Computed values

- amorphous SiO₂ with a surface fluorine density of 4.1 nm⁻², C atom (bonded to 2 H, N and C) of intact adsorbed BuNH2, surface coverage 0.69 nm⁻²: PBEsol ΔSCF on r²SCAN+rVV10 geometries (remark: its lab check passed, but had no case like this; one small patch, and a learned potential made the glass; the surface is metastable, as it has a lower form) C 1s core-level binding energy (CLBE, from the surface's pre-adsorption vacuum level, aligned to one measured peak) 292.51 eV
- clean (001)-oriented monoclinic HfO₂ surface, C atom (in C5HF6O2; bonded to 3 F and C; C-F 1.32 to 1.41 Å, C-C 1.56 Å) of reacted hexafluoroacetylacetone (enol) (split into C5HF6O2 (on Hf and O) and H (on O)), surface coverage 0.95 nm⁻²: r²SCAN ΔSCF on r²SCAN+rVV10 geometries (remark: its lab check passed, but had no case like this; the surface is metastable, as it has a lower form; other products may be lower; less sure, as electrons probably drifted into a level that the hole pulls down) C 1s core-level binding energy (CLBE, from the surface's pre-adsorption vacuum level, aligned to one measured peak) 297.28 eV
- amorphous Al₂O₃ with 7.2 OH groups/nm², C atom (bonded to 3 H and C; one of 4 alike) of intact adsorbed SiH2(NEt2)2, surface coverage 0.45 nm⁻²: PBEsol ΔSCF on r²SCAN+rVV10 geometries (remark: its lab check passed, but had no case like this; one small patch, and a learned potential made the glass; the surface is metastable, as it has a lower form) C 1s core-level binding energy (CLBE, from the surface's pre-adsorption vacuum level, aligned to one measured peak) 290.13 eV